Relaxed structures from a DFT study of Ni substituting for Ru at the Σ5 (210)[001] symmetric tilt grain boundary in CsCl-type RuAl

They can include metastable forms and reference structures, such as a clean host or a free molecule. Learned potentials proposed many of the starting structures, and made any amorphous part.

A periodic cell (Al102NiRu101), relaxed in r2SCAN with the first 36 atoms held:
204
Lattice="8.9491 0 0 0 13.3405 0 0 0 23.1187" pbc="T T T"
Al 1.492 8.792 0.239
Al 4.475 8.792 0.239
Al 7.458 8.792 0.239
Ru 0 10.866 0.193
Ru 2.983 10.866 0.193
Ru 5.966 10.866 0.193
Al 1.492 2.019 0.323
Al 4.475 2.019 0.323
Al 7.458 2.019 0.323
Ru 0 4.009 0.529
Ru 2.983 4.009 0.529
Ru 5.966 4.009 0.529
Al 1.492 5.805 1.626
Al 4.475 5.805 1.626
Al 7.458 5.805 1.626
Al 1.492 12.457 1.63
Al 4.475 12.457 1.63
Al 7.458 12.457 1.63
Ru 0 7.885 1.984
Ru 2.983 7.885 1.984
Ru 5.966 7.885 1.984
Al 1.492 3.628 21.249
Al 4.475 3.628 21.249
Al 7.458 3.628 21.249
Ru 0 8.159 21.508
Ru 2.983 8.159 21.508
Ru 5.966 8.159 21.508
Ru 0 1.497 21.608
Ru 2.983 1.497 21.608
Ru 5.966 1.497 21.608
Al 1.492 12.789 22.153
Al 4.475 12.789 22.153
Al 7.458 12.789 22.153
Ru 1.492 6.187 22.344
Ru 4.475 6.187 22.344
Ru 7.458 6.187 22.344
Ru 0 1.167 2.05
Ru 2.983 1.166 2.051
Ru 5.967 1.166 2.051
Al 1.489 3.217 2.715
Al 4.475 3.221 2.706
Al 7.461 3.217 2.715
Al 1.489 9.86 2.741
Al 4.475 9.858 2.74
Al 7.461 9.861 2.741
Ru 0.001 5.164 3.464
Ru 2.983 5.165 3.467
Ru 5.967 5.165 3.467
Ru 0.001 11.801 3.466
Ru 2.983 11.794 3.46
Ru 5.967 11.794 3.46
Al 1.493 0.489 4.096
Al 4.475 0.485 4.094
Al 7.457 0.489 4.096
Al 1.489 7.196 4.063
Al 4.475 7.197 4.062
Al 7.46 7.196 4.063
Ru 0.001 2.48 4.71
Ru 2.99 2.489 4.698
Ru 5.96 2.489 4.698
Ru 0 9.162 4.727
Ru 2.983 9.164 4.725
Ru 5.967 9.164 4.725
Al 7.461 4.45 5.452
Al 1.489 4.45 5.452
Al 4.475 4.459 5.455
Al 1.492 11.106 5.518
Al 4.475 11.106 5.516
Al 7.457 11.107 5.518
Ru 0 6.491 6.062
Ru 2.979 6.5 6.056
Ru 5.97 6.5 6.056
Ru 0.001 13.138 6.103
Ru 2.981 13.13 6.079
Ru 5.969 13.13 6.079
Al 1.51 1.815 6.677
Al 4.475 1.815 6.698
Al 7.44 1.815 6.677
Al 1.487 8.488 6.707
Al 4.475 8.481 6.702
Al 7.462 8.487 6.707
Ru 2.979 3.788 7.44
Ru 5.97 3.788 7.439
Ru 0 3.731 7.455
Ru -0.001 10.403 7.549
Ru 2.989 10.387 7.548
Ru 5.961 10.387 7.548
Al 1.484 5.803 7.97
Al 4.475 5.816 7.964
Al 7.465 5.803 7.97
Al 1.505 12.457 8.028
Al 4.475 12.478 8.034
Al 7.444 12.458 8.028
Ni 0 1.145 8.676
Ru 2.943 1.163 8.726
Ru 6.006 1.164 8.726
Ru 0 7.778 8.816
Ru 2.981 7.783 8.811
Ru 5.968 7.783 8.811
Al 4.475 3.072 9.449
Al 1.481 3.079 9.459
Al 7.468 3.079 9.46
Al 1.488 9.717 9.676
Al 4.475 9.714 9.685
Al 7.462 9.717 9.677
Ru 2.986 5.174 9.945
Ru 5.964 5.174 9.945
Ru 0.001 5.159 9.957
Ru 2.977 11.845 10.042
Ru 5.973 11.845 10.042
Ru 0 11.895 10.034
Al 4.475 0.54 10.577
Al 1.461 0.561 10.581
Al 7.488 0.561 10.581
Ru 1.492 7.141 10.791
Ru 4.474 7.142 10.788
Ru 7.456 7.14 10.791
Ru 2.976 2.452 11.701
Ru 5.972 2.453 11.702
Ru -0.001 2.478 11.768
Al 1.503 4.543 11.801
Al 4.475 4.53 11.798
Al 7.447 4.543 11.8
Al 1.489 11.331 11.876
Al 4.475 11.328 11.876
Al 7.46 11.331 11.877
Ru 0 9.343 12.082
Ru 2.981 9.336 12.074
Ru 5.968 9.336 12.075
Al 1.5 0.885 13.186
Al 4.474 0.893 13.178
Al 7.448 0.885 13.186
Al 1.49 7.546 13.183
Al 4.475 7.545 13.184
Al 7.459 7.546 13.183
Ru 0 5.467 13.534
Ru 2.985 5.463 13.541
Ru 5.964 5.463 13.541
Ru 0 12.177 13.607
Ru 2.984 12.178 13.606
Ru 5.965 12.178 13.606
Al 1.486 3.487 14.303
Al 4.475 3.492 14.313
Al 7.464 3.487 14.302
Al 1.493 10.129 14.268
Al 4.475 10.128 14.268
Al 7.456 10.129 14.269
Ru -0.001 1.543 15.015
Ru 2.985 1.549 15.022
Ru 5.963 1.549 15.022
Ru 0 8.182 15.023
Ru 2.983 8.182 15.023
Ru 5.966 8.182 15.023
Al 1.491 6.145 15.614
Al 4.475 6.145 15.617
Al 7.459 6.145 15.613
Al 1.492 12.851 15.651
Al 4.474 12.85 15.65
Al 7.457 12.851 15.652
Ru 0 4.178 16.282
Ru 2.981 4.177 16.285
Ru 5.969 4.177 16.285
Ru 0 10.855 16.262
Ru 2.983 10.854 16.263
Ru 5.966 10.854 16.263
Al 1.491 8.885 17.008
Al 4.475 8.885 17.009
Al 7.458 8.885 17.008
Al 1.489 2.233 17.078
Al 4.475 2.236 17.083
Al 7.46 2.233 17.079
Ru 0 0.209 17.636
Ru 2.983 0.21 17.635
Ru 5.966 0.21 17.635
Ru 0 6.838 17.61
Ru 2.983 6.838 17.61
Ru 5.967 6.838 17.61
Al 1.492 4.849 18.263
Al 4.475 4.848 18.262
Al 7.459 4.848 18.263
Al 1.492 11.525 18.256
Al 4.475 11.525 18.257
Al 7.458 11.525 18.256
Ru 0 9.547 18.997
Ru 2.983 9.547 18.998
Ru 5.967 9.547 18.997
Ru 0.001 2.944 19.111
Ru 2.983 2.944 19.112
Ru 5.967 2.944 19.112
Al 1.492 7.521 19.525
Al 4.475 7.521 19.525
Al 7.458 7.521 19.525
Al 1.492 0.86 19.596
Al 4.475 0.861 19.596
Al 7.458 0.86 19.596
Ru 0 12.174 20.284
Ru 2.983 12.175 20.284
Ru 5.966 12.175 20.284
Ru 0 5.554 20.363
Ru 2.983 5.555 20.363
Ru 5.966 5.555 20.363
Al 1.492 10.257 21.021
Al 4.475 10.257 21.021
Al 7.458 10.257 21.021

A periodic cell (Al102NiRu101), relaxed in r2SCAN with the first 36 atoms held:
204
Lattice="8.9491 0 0 0 13.3405 0 0 0 23.1187" pbc="T T T"
Al 1.492 8.792 0.239
Al 4.475 8.792 0.239
Al 7.458 8.792 0.239
Ru 0 10.866 0.193
Ru 2.983 10.866 0.193
Ru 5.966 10.866 0.193
Al 1.492 2.019 0.323
Al 4.475 2.019 0.323
Al 7.458 2.019 0.323
Ru 0 4.009 0.529
Ru 2.983 4.009 0.529
Ru 5.966 4.009 0.529
Al 1.492 5.805 1.626
Al 4.475 5.805 1.626
Al 7.458 5.805 1.626
Al 1.492 12.457 1.63
Al 4.475 12.457 1.63
Al 7.458 12.457 1.63
Ru 0 7.885 1.984
Ru 2.983 7.885 1.984
Ru 5.966 7.885 1.984
Al 1.492 3.628 21.249
Al 4.475 3.628 21.249
Al 7.458 3.628 21.249
Ru 0 8.159 21.508
Ru 2.983 8.159 21.508
Ru 5.966 8.159 21.508
Ru 0 1.497 21.608
Ru 2.983 1.497 21.608
Ru 5.966 1.497 21.608
Al 1.492 12.789 22.153
Al 4.475 12.789 22.153
Al 7.458 12.789 22.153
Ru 1.492 6.187 22.344
Ru 4.475 6.187 22.344
Ru 7.458 6.187 22.344
Ru 0 1.167 2.052
Ru 2.983 1.168 2.053
Ru 5.966 1.168 2.053
Al 1.492 3.219 2.715
Al 4.475 3.219 2.715
Al 7.458 3.219 2.715
Al 1.492 9.861 2.738
Al 4.475 9.861 2.738
Al 7.458 9.861 2.738
Ru 0 5.168 3.466
Ru 2.983 5.168 3.466
Ru 5.966 5.168 3.466
Ru 0 11.797 3.464
Ru 2.983 11.798 3.465
Ru 5.966 11.798 3.465
Al 1.491 0.494 4.096
Al 4.475 0.494 4.096
Al 7.458 0.494 4.096
Al 1.492 7.204 4.059
Al 4.475 7.204 4.058
Al 7.458 7.204 4.059
Ru 0 2.492 4.708
Ru 2.983 2.491 4.708
Ru 5.967 2.491 4.708
Ru 0.001 9.172 4.725
Ru 2.984 9.172 4.725
Ru 5.966 9.172 4.725
Al 1.492 4.462 5.451
Al 4.475 4.461 5.451
Al 7.457 4.462 5.451
Al 1.492 11.112 5.524
Al 4.475 11.112 5.524
Al 7.458 11.112 5.524
Ru 0 6.509 6.053
Ru 2.984 6.509 6.053
Ru 5.965 6.509 6.053
Ru 0.001 13.134 6.079
Ru 2.984 13.135 6.08
Ru 5.966 13.135 6.08
Al 1.49 1.819 6.704
Al 4.475 1.821 6.701
Al 7.459 1.819 6.704
Al 1.492 8.497 6.704
Al 4.474 8.497 6.705
Al 7.457 8.497 6.704
Ru 0 3.8 7.439
Ru 2.983 3.798 7.44
Ru 5.966 3.798 7.44
Ru 0 10.4 7.556
Ru 2.983 10.4 7.557
Ru 5.966 10.4 7.556
Al 1.494 5.826 7.966
Al 4.475 5.824 7.968
Al 7.456 5.826 7.966
Al 1.494 12.484 8.04
Al 4.475 12.482 8.044
Al 7.455 12.484 8.04
Ru 0 1.162 8.728
Ru 2.987 1.169 8.729
Ru 5.963 1.169 8.728
Ru 0 7.793 8.806
Ru 2.983 7.79 8.811
Ru 5.965 7.79 8.81
Al 1.489 3.084 9.456
Al 4.475 3.087 9.463
Al 7.461 3.084 9.456
Al 1.494 9.716 9.693
Al 4.475 9.717 9.695
Al 7.456 9.716 9.693
Ru 0.001 5.189 9.942
Ru 5.967 5.183 9.95
Ru 2.983 5.183 9.95
Ru 0 11.841 10.048
Ru 2.983 11.845 10.057
Ru 5.967 11.845 10.057
Al 1.499 0.549 10.597
Al 7.451 0.549 10.597
Al 4.475 0.556 10.604
Ru 1.486 7.157 10.789
Ru 4.475 7.154 10.791
Ru 7.461 7.157 10.789
Ru -0.001 2.46 11.684
Ru 2.975 2.477 11.788
Ru 5.973 2.477 11.788
Al 4.475 4.55 11.8
Al 7.463 4.55 11.796
Al 1.487 4.55 11.796
Al 1.484 11.333 11.891
Al 4.474 11.335 11.895
Al 7.465 11.333 11.891
Ru 0 9.341 12.099
Ru 2.981 9.344 12.093
Ru 5.967 9.344 12.093
Al 1.444 0.907 13.203
Al 4.474 0.883 13.203
Al 7.505 0.907 13.203
Al 1.494 7.541 13.189
Al 4.474 7.545 13.189
Al 7.455 7.541 13.189
Ru 0 5.453 13.543
Ru 2.983 5.463 13.542
Ru 5.966 5.463 13.541
Ru 0 12.215 13.635
Ru 2.972 12.19 13.618
Ru 5.976 12.191 13.617
Al 1.493 3.484 14.284
Al 4.475 3.475 14.29
Al 7.456 3.484 14.284
Al 1.496 10.125 14.281
Al 4.474 10.13 14.275
Al 7.453 10.126 14.281
Ru 2.939 1.547 15.014
Ru 6.009 1.547 15.014
Ru 0 8.174 15.025
Ru 2.983 8.174 15.029
Ru 5.966 8.174 15.029
Ni -0.001 1.526 15.092
Al 1.485 6.126 15.618
Al 4.475 6.136 15.618
Al 7.464 6.126 15.618
Al 1.502 12.837 15.67
Al 7.447 12.837 15.67
Al 4.474 12.85 15.658
Ru 0 4.101 16.256
Ru 2.982 4.165 16.276
Ru 5.968 4.165 16.277
Ru 2.988 10.846 16.271
Ru 5.961 10.847 16.271
Ru 0 10.861 16.266
Al 1.488 8.879 17.01
Al 4.475 8.874 17.014
Al 7.461 8.879 17.01
Al 1.514 2.228 17.11
Al 4.475 2.228 17.081
Al 7.435 2.228 17.11
Ru 0 0.217 17.622
Ru 2.982 0.206 17.638
Ru 5.968 0.206 17.638
Ru 0 6.818 17.604
Ru 2.981 6.831 17.61
Ru 5.969 6.831 17.611
Al 1.491 4.838 18.253
Al 4.475 4.846 18.254
Al 7.459 4.838 18.254
Al 1.493 11.52 18.261
Al 4.475 11.52 18.265
Al 7.456 11.52 18.261
Ru 0 9.539 18.996
Ru 2.984 9.54 19
Ru 5.966 9.54 19
Ru 0.001 2.938 19.108
Ru 2.99 2.944 19.119
Ru 5.96 2.944 19.12
Al 1.489 7.514 19.523
Al 4.475 7.514 19.525
Al 7.461 7.514 19.523
Al 1.493 0.858 19.599
Al 4.475 0.854 19.599
Al 7.457 0.858 19.599
Ru 0.001 12.174 20.283
Ru 2.983 12.171 20.288
Ru 5.967 12.171 20.288
Ru 0 5.551 20.363
Ru 2.983 5.551 20.363
Ru 5.967 5.551 20.363
Al 1.49 10.256 21.019
Al 4.475 10.256 21.022
Al 7.46 10.256 21.019

A periodic cell (Al102NiRu101), relaxed in r2SCAN with the first 36 atoms held:
204
Lattice="8.9491 0 0 0 13.3405 0 0 0 23.1187" pbc="T T T"
Al 1.492 8.792 0.239
Al 4.475 8.792 0.239
Al 7.458 8.792 0.239
Ru 0 10.866 0.193
Ru 2.983 10.866 0.193
Ru 5.966 10.866 0.193
Al 1.492 2.019 0.323
Al 4.475 2.019 0.323
Al 7.458 2.019 0.323
Ru 0 4.009 0.529
Ru 2.983 4.009 0.529
Ru 5.966 4.009 0.529
Al 1.492 5.805 1.626
Al 4.475 5.805 1.626
Al 7.458 5.805 1.626
Al 1.492 12.457 1.63
Al 4.475 12.457 1.63
Al 7.458 12.457 1.63
Ru 0 7.885 1.984
Ru 2.983 7.885 1.984
Ru 5.966 7.885 1.984
Al 1.492 3.628 21.249
Al 4.475 3.628 21.249
Al 7.458 3.628 21.249
Ru 0 8.159 21.508
Ru 2.983 8.159 21.508
Ru 5.966 8.159 21.508
Ru 0 1.497 21.608
Ru 2.983 1.497 21.608
Ru 5.966 1.497 21.608
Al 1.492 12.789 22.153
Al 4.475 12.789 22.153
Al 7.458 12.789 22.153
Ru 1.492 6.187 22.344
Ru 4.475 6.187 22.344
Ru 7.458 6.187 22.344
Ru 0 1.167 2.052
Ru 2.983 1.167 2.053
Ru 5.966 1.167 2.053
Al 1.492 3.218 2.715
Al 4.475 3.218 2.715
Al 7.458 3.219 2.715
Al 1.492 9.86 2.74
Al 4.475 9.86 2.74
Al 7.458 9.859 2.74
Ru 0.001 5.167 3.467
Ru 2.984 5.167 3.467
Ru 5.966 5.167 3.467
Ru 0 11.797 3.465
Ru 2.983 11.797 3.465
Ru 5.966 11.797 3.465
Al 1.492 0.493 4.096
Al 4.475 0.493 4.096
Al 7.458 0.493 4.096
Al 1.492 7.202 4.06
Al 4.475 7.202 4.059
Al 7.457 7.202 4.059
Ru 0 2.489 4.708
Ru 2.983 2.49 4.708
Ru 5.966 2.49 4.708
Ru 0.001 9.169 4.727
Ru 2.984 9.169 4.728
Ru 5.966 9.169 4.728
Al 1.492 4.46 5.452
Al 4.475 4.46 5.452
Al 7.457 4.46 5.452
Al 1.492 11.108 5.525
Al 4.475 11.108 5.526
Al 7.458 11.108 5.525
Ru 0 6.506 6.053
Ru 2.984 6.506 6.055
Ru 5.964 6.506 6.055
Ru 0 13.132 6.079
Ru 2.983 13.132 6.08
Ru 5.967 13.132 6.08
Al 1.492 1.818 6.702
Al 4.475 1.818 6.702
Al 7.458 1.818 6.702
Al 1.493 8.492 6.707
Al 4.475 8.493 6.712
Al 7.456 8.493 6.707
Ru 0 3.795 7.439
Ru 2.984 3.796 7.442
Ru 5.965 3.796 7.442
Ru 0 10.395 7.56
Ru 2.983 10.396 7.559
Ru 5.967 10.396 7.559
Al 1.494 5.821 7.966
Al 4.475 5.823 7.975
Al 7.455 5.821 7.966
Al 1.492 12.48 8.04
Al 4.475 12.48 8.039
Al 7.458 12.48 8.04
Ru 0 1.164 8.725
Ru 2.985 1.165 8.727
Ru 5.965 1.165 8.727
Ru 0 7.781 8.807
Ru 2.979 7.785 8.819
Ru 5.969 7.785 8.819
Al 1.494 3.08 9.461
Al 4.475 3.085 9.466
Al 7.456 3.08 9.461
Al 1.487 9.705 9.7
Al 4.475 9.706 9.696
Al 7.462 9.705 9.7
Ru 0.001 5.174 9.943
Ru 2.979 5.181 9.955
Ru 5.971 5.181 9.955
Ru 2.984 11.838 10.05
Ru 0 11.839 10.055
Ru 5.965 11.838 10.05
Al 1.494 0.548 10.594
Al 4.475 0.549 10.597
Al 7.456 0.548 10.594
Ru 1.472 7.145 10.8
Ru 4.474 7.147 10.799
Ru 7.476 7.145 10.8
Ru 0 2.454 11.737
Ru 2.981 2.478 11.757
Ru 5.968 2.478 11.757
Al 1.478 4.546 11.804
Al 7.471 4.546 11.804
Al 4.475 4.553 11.804
Al 1.497 11.331 11.888
Al 4.475 11.32 11.887
Al 7.452 11.331 11.888
Ru 0 9.349 12.143
Ru 2.977 9.334 12.107
Ru 5.971 9.334 12.107
Al 1.492 0.879 13.191
Al 4.474 0.887 13.193
Al 7.456 0.879 13.191
Al 1.475 7.549 13.198
Al 4.475 7.542 13.196
Al 7.474 7.549 13.198
Ru 2.976 5.467 13.546
Ru 5.974 5.467 13.546
Ru 0 5.502 13.561
Ru 0 12.165 13.617
Ru 2.987 12.176 13.616
Ru 5.962 12.177 13.616
Al 1.493 3.48 14.298
Al 4.475 3.481 14.293
Al 7.456 3.48 14.298
Al 1.492 10.129 14.273
Al 4.475 10.121 14.279
Al 7.457 10.129 14.273
Ru -0.001 1.541 15.019
Ru 2.982 1.541 15.027
Ru 5.966 1.542 15.027
Ni 0 8.172 15.044
Ru 2.95 8.172 15.028
Ru 5.999 8.172 15.028
Al 1.501 6.127 15.623
Al 4.475 6.136 15.62
Al 7.449 6.127 15.623
Al 1.486 12.839 15.659
Al 4.474 12.846 15.662
Al 7.462 12.839 15.659
Ru 0 4.178 16.274
Ru 2.987 4.165 16.284
Ru 5.963 4.165 16.284
Ru 0 10.805 16.254
Ru 2.978 10.844 16.264
Ru 5.971 10.844 16.264
Al 1.505 8.885 17.026
Al 4.475 8.882 17.014
Al 7.445 8.885 17.026
Al 1.486 2.227 17.081
Al 4.474 2.224 17.086
Al 7.463 2.227 17.081
Ru 0 0.194 17.636
Ru 2.981 0.205 17.64
Ru 5.968 0.205 17.64
Ru 2.981 6.835 17.61
Ru 5.969 6.835 17.61
Ru 0 6.861 17.571
Al 1.487 4.849 18.257
Al 4.475 4.845 18.264
Al 7.463 4.849 18.257
Al 1.492 11.517 18.258
Al 4.475 11.522 18.254
Al 7.457 11.516 18.258
Ru 0.001 9.543 18.994
Ru 2.99 9.546 19.007
Ru 5.96 9.545 19.007
Ru 0 2.939 19.107
Ru 2.982 2.942 19.112
Ru 5.968 2.942 19.111
Al 1.489 7.521 19.521
Al 4.475 7.514 19.527
Al 7.46 7.521 19.521
Al 1.488 0.859 19.596
Al 4.475 0.86 19.597
Al 7.46 0.859 19.596
Ru 0.001 12.172 20.287
Ru 2.983 12.173 20.285
Ru 5.967 12.173 20.285
Ru 0 5.563 20.352
Ru 2.981 5.553 20.363
Ru 5.969 5.553 20.363
Al 1.49 10.256 21.02
Al 4.475 10.259 21.03
Al 7.46 10.255 21.02

A periodic cell (Al102NiRu101), relaxed in r2SCAN with the first 36 atoms held:
204
Lattice="8.9491 0 0 0 13.3405 0 0 0 23.1187" pbc="T T T"
Al 1.492 8.792 0.239
Al 4.475 8.792 0.239
Al 7.458 8.792 0.239
Ru 0 10.866 0.193
Ru 2.983 10.866 0.193
Ru 5.966 10.866 0.193
Al 1.492 2.019 0.323
Al 4.475 2.019 0.323
Al 7.458 2.019 0.323
Ru 0 4.009 0.529
Ru 2.983 4.009 0.529
Ru 5.966 4.009 0.529
Al 1.492 5.805 1.626
Al 4.475 5.805 1.626
Al 7.458 5.805 1.626
Al 1.492 12.457 1.63
Al 4.475 12.457 1.63
Al 7.458 12.457 1.63
Ru 0 7.885 1.984
Ru 2.983 7.885 1.984
Ru 5.966 7.885 1.984
Al 1.492 3.628 21.249
Al 4.475 3.628 21.249
Al 7.458 3.628 21.249
Ru 0 8.159 21.508
Ru 2.983 8.159 21.508
Ru 5.966 8.159 21.508
Ru 0 1.497 21.608
Ru 2.983 1.497 21.608
Ru 5.966 1.497 21.608
Al 1.492 12.789 22.153
Al 4.475 12.789 22.153
Al 7.458 12.789 22.153
Ru 1.492 6.187 22.344
Ru 4.475 6.187 22.344
Ru 7.458 6.187 22.344
Ru 0 1.167 2.051
Ru 2.983 1.167 2.052
Ru 5.967 1.167 2.051
Al 1.491 3.217 2.716
Al 4.475 3.217 2.715
Al 7.459 3.217 2.716
Al 1.492 9.859 2.74
Al 4.475 9.858 2.742
Al 7.458 9.859 2.74
Ru 0.001 5.165 3.465
Ru 2.983 5.165 3.467
Ru 5.967 5.165 3.467
Ru 0.001 11.795 3.46
Ru 2.984 11.795 3.462
Ru 5.966 11.795 3.462
Al 1.49 0.49 4.096
Al 4.475 0.493 4.089
Al 7.459 0.49 4.096
Al 1.491 7.198 4.062
Al 4.475 7.199 4.061
Al 7.459 7.198 4.061
Ru 0.001 2.485 4.708
Ru 2.983 2.487 4.708
Ru 5.967 2.486 4.708
Ru 0.001 9.164 4.725
Ru 2.982 9.164 4.726
Ru 5.969 9.164 4.727
Al 1.489 4.456 5.452
Al 4.475 4.457 5.452
Al 7.46 4.456 5.452
Al 1.494 11.108 5.517
Al 4.475 11.1 5.523
Al 7.456 11.108 5.517
Ru 0 6.502 6.058
Ru 2.983 6.503 6.056
Ru 5.966 6.503 6.056
Ru 0.001 13.128 6.083
Ru 2.99 13.129 6.073
Ru 5.96 13.129 6.072
Al 1.493 1.809 6.704
Al 4.475 1.814 6.706
Al 7.457 1.809 6.704
Al 1.489 8.49 6.712
Al 4.475 8.491 6.709
Al 7.46 8.49 6.711
Ru 0 3.78 7.441
Ru 2.982 3.789 7.438
Ru 5.967 3.789 7.438
Ru 0 10.407 7.561
Ru 2.979 10.396 7.557
Ru 5.971 10.397 7.557
Al 1.489 5.813 7.968
Al 4.475 5.814 7.968
Al 7.46 5.813 7.968
Al 1.505 12.473 8.015
Al 4.475 12.471 8.045
Al 7.445 12.473 8.015
Ru 0.001 1.12 8.745
Ru 2.98 1.15 8.729
Ru 5.97 1.15 8.729
Ru 0 7.783 8.819
Ru 2.985 7.777 8.815
Ru 5.964 7.778 8.815
Al 1.49 3.067 9.456
Al 4.475 3.07 9.456
Al 7.46 3.067 9.456
Al 1.494 9.7 9.668
Al 4.475 9.709 9.687
Al 7.456 9.701 9.668
Ru 0.001 5.165 9.949
Ru 2.982 5.168 9.946
Ru 5.969 5.168 9.946
Ni 0 11.834 9.932
Ru 2.932 11.837 10.065
Ru 6.017 11.837 10.066
Al 1.495 0.546 10.605
Al 4.475 0.537 10.596
Al 7.456 0.546 10.605
Ru 1.485 7.134 10.797
Ru 4.475 7.13 10.793
Ru 7.463 7.135 10.797
Ru 0 2.448 11.732
Ru 2.985 2.471 11.748
Ru 5.964 2.471 11.747
Al 1.493 4.536 11.798
Al 4.475 4.54 11.796
Al 7.457 4.536 11.799
Al 1.398 11.349 11.857
Al 4.474 11.326 11.867
Al 7.551 11.349 11.858
Ru 0 9.315 12.075
Ru 2.961 9.364 12.062
Ru 5.987 9.364 12.062
Al 1.483 0.892 13.195
Al 4.475 0.887 13.188
Al 7.465 0.891 13.195
Al 1.5 7.543 13.187
Al 7.45 7.543 13.188
Al 4.475 7.567 13.172
Ru 0 5.465 13.535
Ru 2.986 5.465 13.535
Ru 5.965 5.465 13.536
Ru 2.967 12.183 13.569
Ru 5.982 12.182 13.57
Ru 0 12.176 13.674
Al 1.494 3.488 14.302
Al 4.475 3.488 14.297
Al 7.456 3.488 14.302
Al 1.507 10.129 14.264
Al 4.475 10.142 14.258
Al 7.442 10.129 14.264
Ru 0 1.546 15.033
Ru 2.984 1.549 15.021
Ru 5.964 1.549 15.021
Ru 0 8.187 15.022
Ru 2.988 8.184 15.02
Ru 5.962 8.184 15.021
Al 1.492 6.147 15.612
Al 4.475 6.145 15.61
Al 7.458 6.147 15.613
Al 4.475 12.845 15.633
Al 1.508 12.854 15.665
Al 7.441 12.854 15.665
Ru 0.001 4.177 16.28
Ru 2.984 4.179 16.281
Ru 5.966 4.178 16.281
Ru 0 10.849 16.268
Ru 2.986 10.857 16.26
Ru 5.963 10.857 16.26
Al 1.495 8.886 17.007
Al 4.475 8.886 17.008
Al 7.456 8.886 17.007
Al 1.494 2.235 17.083
Al 4.475 2.237 17.081
Al 7.455 2.235 17.084
Ru 0 0.209 17.638
Ru 2.989 0.21 17.637
Ru 5.96 0.21 17.637
Ru 0.001 6.841 17.607
Ru 2.984 6.838 17.608
Ru 5.966 6.839 17.608
Al 4.475 4.85 18.261
Al 1.491 4.85 18.26
Al 7.46 4.85 18.26
Al 1.493 11.524 18.257
Al 4.475 11.524 18.257
Al 7.457 11.524 18.257
Ru 0 9.545 18.997
Ru 2.984 9.547 18.997
Ru 5.966 9.547 18.997
Ru 0.001 2.944 19.112
Ru 2.983 2.946 19.112
Ru 5.967 2.946 19.112
Al 1.492 7.521 19.524
Al 4.475 7.521 19.524
Al 7.458 7.521 19.524
Al 1.492 0.86 19.596
Al 4.475 0.863 19.599
Al 7.457 0.86 19.596
Ru 0 12.175 20.284
Ru 2.984 12.174 20.284
Ru 5.966 12.174 20.284
Ru 0 5.554 20.361
Ru 2.984 5.554 20.363
Ru 5.966 5.554 20.363
Al 1.492 10.257 21.02
Al 4.475 10.257 21.021
Al 7.458 10.257 21.02
